First-principles data

Q: What does PBEsol give for a neutral Mg monovacancy (next to 12 Mg) in Mg-Nb-Ga compound Mg$_{14}$NbGa in P$\bar{6}$m2 (32-atom cell, from the pure elements)?
A: The formation energy is 0.60 eV.

Task: estimate the v2-sregTM result for the (101) surface of HfAgGe2 in P4/nmm (7.1 Å film).
Answer: density of states within about 0.2 eV of the Fermi level 0.418 states/eV per atom

Task: estimate the r2SCAN+rVV10 result for a neutral Pt monovacancy (site 1 of 3) in Sr$_{2}$Pt$_{4}$Ga$_{3}$Sb (strontium platinum gallium antimonide) in P$\bar{4}$m2 (30-atom cell).
Answer: density of states within about 0.4 eV of the Fermi level 0.372 states/eV per atom

Q: What does r²SCAN give for Se substituting for Bi in K4Na2AsBi in P-6m2 (1 in 4) (remark: doubtful: the moment doesn't fit the electron count, so bands are partly filled on this k-mesh)?
A: The net spin moment of the cell is 0.500 μB and the largest spin moment on one atom is 0.005 μB.

Q: What does r²SCAN give for a neutral Ni vacancy in Ir3NiSi2 in P-4m2 (24-atom cell)?
A: The density of states within about 0.4 eV of the Fermi level is 0.634 states/eV per atom.

Task: estimate the HSE06 result for Ni substituting for Rh (site 2 of 2) in Rh3In in I4/mmm (6.67% Ni).
Answer: density of states within about 0.4 eV of the Fermi level 0.583 states/eV per atom

Task: estimate the MACE-MPA-0 (machine-learned potential) result for the Pt-Cu compound Pt$_{4}$Cu in I4/m (remark: without LO-TO splitting).
Answer: highest zone-center phonon frequency 171 cm-1

Q: What does PBEsol give for the (10-10) surface of Ti6BP2 in P-62m (22.6 Å film)?
A: The surface energy is 2.52 J/m2.

Task: estimate the HSE06 result for Rb$_{2}$ZrCl$_{4}$Br$_{2}$ in C2/m.
Answer: lattice constant a 13.19 Å, lattice constant b 7.432 Å, lattice constant c 7.550 Å, density 3.111 g/cm³, mean distance to the nearest neighbour 2.737 Å and β of the conventional cell 125.6 °

Q: What does HSE06+D3(BJ) give for AgBrCl in P2$_{1}$/m (remark: doubtful: it includes the strain energy of another functional's geometry)?
A: The formation energy is -0.33 eV/atom.

Task: estimate the HISS result for Pd$_{7}$AlGe$_{2}$ (palladium aluminum germanide) in I4/mmm.
Answer: density of states within about 0.2 eV of the Fermi level 0.228 states/eV per atom

Task: estimate the r2SCAN+SOC result for an Ag-for-Au substitution in delta-AuSn (6.25% Ag).
Answer: density of states within about 0.4 eV of the Fermi level 0.322 states/eV per atom

Q: What does LDA give for BaTaO$_{3}$ (barium tantalum oxide) in Pm$\bar{3}$m?
A: The Poisson's ratio (Hill average) is 0.290, the longitudinal speed of sound in a polycrystal is 6.130 km/s, the transverse speed of sound in a polycrystal is 3.334 km/s and the elastic Debye temperature is 468.9 K.

Task: estimate the PBEsol result for a neutral Zr vacancy in Zr4InGe in P4/mcc (24-atom cell).
Answer: density of states within about 0.4 eV of the Fermi level 0.912 states/eV per atom

Task: estimate the LDA result for Ba2CuAgF12 in C2/m (remark: doubtful: it includes the strain energy of another functional's geometry).
Answer: energy of mixing from BaAgF6 and BaCuF6 in the C2/m structure 0.252 meV/atom

Q: What does PBEsol+D3(BJ) give for a two-dimensional crystal of BiSbSeTe$_{2}$ in R3m (3 layers)?
A: The mean electron effective mass is 0.08 m_e.

Task: estimate the r2SCAN+rVV10 result for 2H-NbS$_{2}$.
Answer: density of states within about 0.4 eV of the Fermi level 0.690 states/eV per atom

Q: What does r2SCAN+D3(BJ)-ATM give for the (100) surface of LuCuO$_{3}$ (lutetium copper oxide) in Pnma (9.1 Å film)?
A: The theoretical smallest direct gap is 0.445 eV.

Q: What does r²SCAN give for a S-for-N substitution (site 2 of 2) in MgSc$_{3}$N (magnesium scandium nitride) in P1 (1 in 6)?
A: The lattice constant a is 3.264 Å, the lattice constant b is 5.678 Å, the lattice constant c is 10.75 Å, the mean distance from the doped site to its 6 nearest neighbours is 2.434 Å and the change in volume per atom is 3.215 %.

Task: estimate the PBEsol result for YNp$_{3}$Sb$_{4}$ (yttrium neptunium antimonide) in Pm$\bar{3}$m.
Answer: formation energy -0.26 eV/atom

Task: estimate the HLE17 result for the (110) surface of Y-Ag-Zn compound Y$_{4}$AgZn in P4/mmm (10.0 Å film).
Answer: density of states within about 0.2 eV of the Fermi level 1.307 states/eV per atom

Q: What does r2SCAN+D3(BJ) give for a neutral P monovacancy (site 2 of 5) in ordered AlP$_{0.875}$As$_{0.125}$ in Amm2 (32-atom cell)?
A: The theoretical gap between filled and empty levels is 0.000 eV.

Task: estimate the r²SCAN result for a neutral In monovacancy in SrInP (strontium indium phosphide) in P3m1 (27-atom cell, from the pure elements) (remark: doubtful).
Answer: formation energy 1.55 eV

Q: What does PET-OMat-S (machine-learned potential) give for the La-Ni-Au compound La$_{2}$Ni$_{2}$Au in Cmmm?
A: The shear modulus (Hill average) is 21.27 GPa, the Young's modulus (Hill average) is 58.03 GPa and the Poisson's ratio (Hill average) is 0.364.

Q: What does HSE06 give for a Zn-for-As substitution in CdAs$_{2}$ (cadmium arsenide) in I4$_{1}$22 (1 in 16)?
A: The theoretical widest gap near the Fermi level is 0.768 eV and the theoretical gap between filled and empty levels is 0.000 eV.
Experimentally, undoped CdAs2 (I4122) has a band gap of 1.0 eV (approximate value, crystalline).

Task: estimate the PET-OMat-S (machine-learned potential) result for a Pb-for-In substitution in In$_{2}$GaAs$_{2}$Sb in I$\bar{4}$m2 (1 in 10).
Answer: substitution energy 0.80 eV

Q: What does r2SCAN+D3(BJ) give for an As-for-S substitution (site 2 of 2) in TaW$_{3}$S$_{2}$Se$_{6}$ in P3m1 (1 in 6)?
A: The density of states within about 0.4 eV of the Fermi level is 0.290 states/eV per atom.

Task: estimate the PBEsol result for a neutral Se monovacancy (next to 4 Mg) in BaMg$_{2}$MnSe$_{4}$ (barium magnesium manganese selenide) in P2$_{1}$/m (32-atom cell).
Answer: mean outward shift of the defect site's first shell of neighbours 0.420 Å and largest shift of a host atom 0.444 Å

Task: estimate the HISS result for CaSn2O3 in Pnma.
Answer: theoretical smallest direct gap 2.550 eV

Task: estimate the HSE06 result for the Ru-Ir-Cu-Al compound RuIrCuAl in P4mm (remark: doubtful: it includes the strain energy of another functional's geometry).
Answer: formation energy -0.22 eV/atom

Q: What does r²SCAN give for the (100) surface of Ta$_{4}$N$_{5}$ (tantalum nitride) in I4/m (3.4 Å film)?
A: The surface energy is 2.12 J/m2.

Q: What does HSE06 give for an Au-for-Hg substitution in Ba-Hg compound BaHg$_{2}$ in Imma (1 in 16)?
A: The density of states within about 0.4 eV of the Fermi level is 0.641 states/eV per atom.